* Br⁻ production by DEA to gas-phase NbOBr with NbO as the neutral fragment: ωB97M-V//ωB97X-D3(BJ) (remark: not checked against measurements) thermochemical reaction threshold ΔE(0 K) 0.64 eV
* the gas-phase dissociative electron attachment e⁻ + TaCl4(NSi2H6) → TaCl4 + NSi2H6⁻: B2GP-PLYP-D3(BJ)//ωB97X-D3(BJ) (remark: not checked against measurements) thermochemical reaction threshold ΔE(0 K) 1.29 eV
* Br⁻ production by DEA to gas-phase MoCl3Br2 with MoCl3Br as the neutral fragment: PBE0-D3(BJ)//ωB97X-D3(BJ) (remark: not checked against measurements) thermochemical reaction threshold ΔE(0 K) -1.99 eV
* gas-phase dissociative ionization e⁻ + RhMe3 → RhMe2⁺ + CH3 + 2 e⁻: CCSD(T)//ωB97X-D3(BJ) (remark: not checked against measurements; a ground state's spin is unsure) thermochemical reaction threshold ΔE(0 K) 10.54 eV
* gas-phase dissociative electron attachment e⁻ + Mo(CO)3(PMe3) → Mo(CO)2(PMe3)⁻ + CO: r2SCAN-D4//ωB97X-D3(BJ) (remark: not checked against measurements) thermochemical reaction threshold ΔE(0 K) 1.19 eV
* gas-phase ion-pair dissociation e⁻ + GaF2I → GaF2⁺ + I⁻ + e⁻: B2GP-PLYP-D3(BJ)//ωB97X-D3(BJ) (remark: not checked against measurements) thermochemical reaction threshold ΔE(0 K) 9.28 eV
* the gas-phase dissociative electron attachment e⁻ + RuClBr3 → RuBr3⁻ + Cl: B2GP-PLYP-D3(BJ)//ωB97X-D3(BJ) (remark: not checked against measurements) thermochemical reaction threshold ΔE(0 K) -0.84 eV
* gas-phase ion-pair formation e⁻ + MeOH → CH3⁺ + OH⁻ + e⁻, parent molecule: methanol: ωB97M-V//ωB97X-D3(BJ) (remark: not checked against measurements) thermochemical reaction threshold ΔE(0 K) 11.93 eV
* gas-phase dissociative electron attachment e⁻ + TeCl(NEtMe) → TeCl⁻ + NEtMe: PBE0-D3(BJ)//ωB97X-D3(BJ) (remark: not checked against measurements) thermochemical reaction threshold ΔE(0 K) -0.37 eV
* gas-phase electron-impact dissociative ionization SiOI2 + e⁻ → I⁺ + SiOI + 2e⁻: CCSD(T)//ωB97X-D3(BJ) (remark: not checked against measurements) thermochemical reaction threshold ΔE(0 K) 12.90 eV
* the gas-phase dissociative ionization e⁻ + FeF2(CO)3 → FeF(CO)3 + F⁺ + 2 e⁻: PBE0-D3(BJ)//ωB97X-D3(BJ) (remark: not checked against measurements; a ground state's spin is unsure) thermochemical reaction threshold ΔE(0 K) 21.16 eV
* gas-phase ion-pair formation e⁻ + Hf(vinyl)(OMe)3 → Hf(vinyl)(OMe)2⁺ + OCH3⁻ + e⁻: PBE0-D3(BJ)//ωB97X-D3(BJ) (remark: not checked against measurements) thermochemical reaction threshold ΔE(0 K) 9.43 eV